[PBEsol] orthorhombic La6AgIn5 (#65), (100) slab, 8.2-Å-thick slab: electronic DOS in a window of about ±0.2 eV centered on the Fermi energy = 1.285 states/eV per atom
[PET-MAD-S 1.6 (machine-learned potential)] tetragonal Sr4IrPt3Si4 (#121): mean atomic volume = 26.2 Å3/atom
[PBEsol] tetragonal Y2ZrInC (#123), Cd incorporated on the In sublattice, site fraction 1/6: electronic DOS in a window of about ±0.4 eV centered on the Fermi energy = 0.476 states/eV per atom
[HSE06] MgSnSb2 (I-42d): calculated VBM–CBM gap = 0.98 eV